{"formula": "BCl3 adsorbed on hydroxylated β-Ga2O3(010), with 5.8 terminal OH and 5.8 bridging OH per nm²", "case": "coverage 0.73 per nm², intact", "xc": "RPBE-D3//r2SCAN+rVV10", "remark": "not checked against measurements; a bond of the surface opens", "energy of adsorption, negative when adsorption is favorable [eV]": -1.07}
{"formula": "intermetallic La₂NiGa₁₀", "sg": "I4/mmm, No. 139", "case": "r2SCAN structure", "xc": "r2SCAN", "G/A (ballistic) across (001) [×10¹⁵ S/m²]": 0.144, "G/A (ballistic) across (100) [×10¹⁵ S/m²]": 0.309, "G/A (ballistic) across (110) [×10¹⁵ S/m²]": 0.290, "G/A (ballistic) across (101) [×10¹⁵ S/m²]": 0.306, "G/A (ballistic) across (111) [×10¹⁵ S/m²]": 0.289}
{"formula": "GaTi₂C MAX phase", "case": "r2SCAN structure", "xc": "PBEsol", "G/A (ballistic) across (0001) [×10¹⁵ S/m²]": 0.196, "G/A (ballistic) across (101̄0) [×10¹⁵ S/m²]": 0.537, "G/A (ballistic) across (112̄0) [×10¹⁵ S/m²]": 0.511, "G/A (ballistic) across (101̄1) [×10¹⁵ S/m²]": 0.531}
{"formula": "a-InGaZnO₄", "case": "Ga atom (bonded to 4 O at 1.85 to 1.89 Å), defect-free, quenched sample 7", "xc": "r2SCAN with semicore states", "remark": "such values missed their lab check; a learned potential made the glass; the sign means little, as η is near 1", "C_Q(⁷¹Ga) [MHz]": -10.8}